* adsorbed Al(C2H5)3 on the aluminum-terminated (100) surface of RuAl already bearing 1.9 PF3 per square nanometer, cell cross-section 1.07 nm^2: r2SCAN+rVV10//rev-vdW-DF2 (remark: the same calculation in rev-vdW-DF2 missed its lab check on clean surfaces; an adsorbed state may be short-lived) adsorption energy (negative if bound) -2.14 eV, change in adsorption energy from the clean surface (positive if weaker) -0.25 eV
* AlH3(N(CH3)3) adsorbed on Al/Co-terminated CoAl(110) precovered with 17.6 Co per nm², cell cross-section 0.91 nm^2: r2SCAN+rVV10//rev-vdW-DF2 (remark: the same calculation in rev-vdW-DF2 missed its lab check on clean surfaces; the energy of spin polarization is rev-vdW-DF2's; an adsorbed state may be short-lived; it may split as it lands; the slab's lower magnetic state isn't used) adsorption energy (negative if bound) -3.58 eV
* adsorbed Cl atom on the Si-terminated TaSi2(10-12) surface precovered with 7.9 CH3/nm², cell cross-section 1.53 nm^2: rev-vdW-DF2 (remark: this method missed its lab check on clean surfaces; the surface itself rearranges; the layer has a lower arrangement that the search missed) adsorption energy (negative if bound) -3.64 eV, change in adsorption energy from the clean surface (positive if weaker) -0.01 eV
* O2 on clean amorphous Al2O3, coverage 0.90 × 10¹⁴ cm⁻², molecular state: r2SCAN+rVV10 (remark: not checked against measurements; one small patch, and a learned potential made the glass) adsorption energy (negative if bound) -0.26 eV
* HNMe2 adsorbed on β-Si3N4(10-10) with 4.5 NH2 and 4.5 NH per nm², coverage 0.76 × 10¹⁴ cm⁻², molecular state: RPBE-D3//r2SCAN+rVV10 (remark: not checked against measurements) adsorption energy (negative if bound) -0.60 eV
* iPrOH adsorbed on hydroxylated wurtzite ZnO(0001), with 5.6 bridging OH per nm², coverage 0.92 per nm², intact: ωB97M-V//r2SCAN+rVV10 (remark: not checked against measurements; the slab has an unscreened polarization field; at best metastable, as a reacted form is lower in r2SCAN+rVV10; a bond of the surface opens) adsorption energy (negative if bound) -1.20 eV
* Ti(N(CH3)2)2Cl2 adsorbed on Al-terminated Al3Ti(110) precovered with 5.0 C2H5 per nm², cell cross-section 1.4 nm^2: r2SCAN+rVV10//rev-vdW-DF2 (remark: the same calculation in rev-vdW-DF2 missed its lab check on clean surfaces) adsorption energy (negative if bound) -0.55 eV
* RuCp2 adsorbed on Ru(0001) precovered with 7.5 CO per nm², cell cross-section 1.59 nm^2: RPBE//rev-vdW-DF2 (remark: the same calculation in rev-vdW-DF2 missed its lab check on clean surfaces) adsorption energy (negative if bound) 1.16 eV, change in adsorption energy from the clean surface (positive if weaker) 0.63 eV
* HBr adsorbed on GaN(10-10) with one OH on each top Ga and one H on each top N, coverage 1.01 × 10¹⁴ cm⁻², molecular state: r2SCAN+rVV10 (remark: not checked against measurements; at best metastable, as a reacted form is lower in r2SCAN+rVV10) adsorption energy (negative if bound) -0.32 eV
* PH3 on α-SiO2(0001) (quartz) with 9.7 F/nm², coverage 0.70 × 10¹⁴ cm⁻², molecular state: r2SCAN+rVV10 (remark: not checked against measurements) adsorption energy (negative if bound) -0.21 eV
* WCl5 on hydroxylated bixbyite Y2O3(111) with 3.1 bridging OH per nm², coverage 0.52 × 10¹⁴ cm⁻², molecular state: rev-vdW-DF2//r2SCAN+rVV10 (remark: not checked against measurements; at best metastable, as a reacted form is lower in r2SCAN+rVV10; a bond of the surface opens) adsorption energy (negative if bound) -3.63 eV
* N2 on fluorinated rutile TiO2(110) (5.2 terminal F and 5.2 bridging F per nm²), coverage 0.87 × 10¹⁴ cm⁻², molecular state: HSE06-D3//r2SCAN+rVV10 (remark: not checked against measurements; depends on the slab's thickness; the surface is metastable, as it has a lower form) adsorption energy (negative if bound) -0.14 eV
* H2 adsorbed on Al/Rh-terminated RhAl(110) precovered with 6.9 Cl per nm², 1.01 nm² cell: r2SCAN+rVV10//rev-vdW-DF2 (remark: the same calculation in rev-vdW-DF2 missed its lab check on clean surfaces) adsorption energy (negative if bound) -0.37 eV
* Co(CH2CHCH2)(CO)3 adsorbed on Si-terminated CoSi2(111) precovered with 8.1 H per nm², cell cross-section 1.49 nm^2: rev-vdW-DF2 (remark: this method missed its lab check on clean surfaces; the layer has a lower arrangement that the search missed) adsorption energy (negative if bound) -1.28 eV
* iPrOH adsorbed on fluorinated monoclinic HfO2(001), with 7.6 bridging F per nm², coverage 0.95 × 10¹⁴ cm⁻², molecular state: HSE06-D3//r2SCAN+rVV10 (remark: not checked against measurements; one of several forms of this termination; the surface is metastable, as it has a lower form) adsorption energy (negative if bound) -1.59 eV
* CO on the Al/Cu-terminated η2-CuAl(001) surface, with a the longest and b the shortest cell axis: r2SCAN+rVV10//rev-vdW-DF2 (remark: the same calculation in rev-vdW-DF2 missed its lab check) adsorption energy (negative if bound) -0.79 eV, formation energy (against CH4(g), H2O(g) and H2(g)) 2.28 eV
* SiH3(NiPr2) adsorbed on Ge(100)-(2×1), with one OH and one H on each dimer, and every OH on the same side of the row, coverage 0.78 per nm², intact: HSE06-D3//r2SCAN+rVV10 (remark: not checked against measurements; at best metastable, as a reacted form is lower in r2SCAN+rVV10) adsorption energy (negative if bound) -0.75 eV
* HI adsorbed on the silicon-terminated (112) face of tetragonal WSi2 already covered with 14.5 oxygen atoms per square nanometer, cell cross-section 1.24 nm^2: r2SCAN+rVV10//rev-vdW-DF2 (remark: the same calculation in rev-vdW-DF2 missed its lab check on clean surfaces; the surface itself rearranges; the layer has a lower arrangement that the search missed; may include a further rebuilding of the surface) adsorption energy (negative if bound) -0.43 eV
* Hf(NEtMe)4 adsorbed on bare In0.5Ga0.5As(110), coverage 0.51 × 10¹⁴ cm⁻², molecular state: r2SCAN+rVV10 (remark: this method missed its lab check; the alloy is an ordered stand-in) adsorption energy (negative if bound) -1.84 eV
* TiF4 adsorbed on Al-terminated γ-TiAl(110) precovered with 17.5 Al per nm², cell cross-section 1.37 nm^2: RPBE//rev-vdW-DF2 (remark: the same calculation in rev-vdW-DF2 missed its lab check on clean surfaces) adsorption energy (negative if bound) -0.49 eV, change in adsorption energy from the clean surface (positive if weaker) 1.00 eV
* DMAS/bare InAs(110), coverage 0.64 × 10¹⁴ cm⁻², molecular state: RPBE-D3//r2SCAN+rVV10 (remark: the same calculation in r2SCAN+rVV10 missed its lab check) adsorption energy (negative if bound) -0.72 eV
* H2/PtSi(011) (b < a < c setting, Si-terminated) with 11.4 F/nm² preadsorbed, cell cross-section 1.58 nm^2: RPBE//rev-vdW-DF2 (remark: the same calculation in rev-vdW-DF2 missed its lab check on clean surfaces; the surface itself rearranges; the layer rearranges into a lower form than its reference; an adsorbed state may be short-lived; the search may have missed a lower arrangement of the layer; may include a further rebuilding of the surface; the layer is metastable) adsorption energy (negative if bound) 0.01 eV, change in adsorption energy from the clean surface (positive if weaker) 0.00 eV
* Mo((CH3)3CN)2Cl2 adsorbed on Mo(110) precovered with 5.7 CH3 per nm², cell cross-section 1.75 nm^2: rev-vdW-DF2 (remark: this method missed its lab check on clean surfaces; a ligand has nearly left the adsorbed molecule) adsorption energy (negative if bound) -2.47 eV
* HCOOH adsorbed on Ir(211) precovered with 1.6 acac per nm², 1.82 nm² cell, acac: acetylacetonate: RPBE//rev-vdW-DF2 (remark: the same calculation in rev-vdW-DF2 missed its lab check on clean surfaces; the layer rearranges into a lower form than its reference; the search may have missed a lower arrangement of the layer) adsorption energy (negative if bound) -0.27 eV
* adsorbed I on Cl-precovered (5.7 nm⁻²) Ni-terminated δ-Ni2Si(100) (cell axes ordered b < a < c), cell cross-section 1.05 nm^2: rev-vdW-DF2 (remark: this method missed its lab check on clean surfaces) adsorption energy (negative if bound) -2.70 eV, change in adsorption energy from the clean surface (positive if weaker) 0.41 eV
* dicobalt hexacarbonyl tert-butylacetylene adsorbed on Si(111), with one Cl on each top Si atom, coverage 0.87 × 10¹⁴ cm⁻², molecular state: r2SCAN+rVV10 (remark: not checked against measurements) adsorption energy (negative if bound) -0.72 eV
* NiCl2(ads) on (Al,Ni)-terminated NiAl(110) with preadsorbed Al (12.8 nm⁻²), cell cross-section 0.94 nm^2: rev-vdW-DF2 (remark: this method missed its lab check on clean surfaces; it may split as it lands) adsorption energy (negative if bound) -4.65 eV, change in adsorption energy from the clean surface (positive if weaker) -1.55 eV
* acetylacetone (enol) adsorbed on bare GaP(110), coverage 0.80 per nm², intact: RPBE-D3//r2SCAN+rVV10 (remark: the same calculation in r2SCAN+rVV10 missed its lab check) adsorption energy (negative if bound) -0.80 eV
* Cl adatom on Cl-precovered (4.4 per nm²), Si-terminated Mo3Si(110), cell cross-section 1.35 nm^2: RPBE//rev-vdW-DF2 (remark: the same calculation in rev-vdW-DF2 missed its lab check on clean surfaces) adsorption energy (negative if bound) -2.81 eV, change in adsorption energy from the clean surface (positive if weaker) 0.07 eV
* adsorbed Rh(C2H4)2(acac) on rhodium (211) carrying 7.9 NH/nm², 1.78 nm² cell, acac: acetylacetonate: r2SCAN+rVV10//rev-vdW-DF2 (remark: the same calculation in rev-vdW-DF2 missed its lab check on clean surfaces; the slab's lower magnetic state isn't used) adsorption energy (negative if bound) -1.56 eV
* Sc(N(CH3)2)3 adsorbed on Al/Sc-terminated Al3Sc(111) precovered with 3.4 CH3CH(CH2)CH3 per nm², 2.03 nm² cell: optB88-vdW//rev-vdW-DF2 (remark: the same calculation in rev-vdW-DF2 missed its lab check on clean surfaces) adsorption energy (negative if bound) -1.08 eV
* adsorbed C2H4 on clean MgO(100), coverage 0.71 × 10¹⁴ cm⁻², molecular state: RPBE-D3//r2SCAN+rVV10 adsorption energy (negative if bound) -0.35 eV